Computed values

When a film with its surfaces parallel to the (110) planes of Ta-W compound Ta₃W (about 9 Å thick, with V for the outermost W) is calculated with hybrid DFT (HSE06), the work function Φ is 4.84 eV.